Computed values

| Formula | Theory | Remark | Electron barrier height [eV] | Hole barrier height [eV] |
|---|---|---|---|---|
| Cmcm ZrSi2(010) on Pm-3m BaZrO3(100) | r2SCAN+rVV10 with HSE06 band edges | this method failed a lab check: a barrier's change between two metals on one substrate | 0.86 | 3.82 |